With DFT-LDA, we obtain for CuInSn in I-4m2 (remark: doubtful: it includes the strain energy of another functional's geometry) an energy relative to the P42/mmc order of -6.146 meV/atom.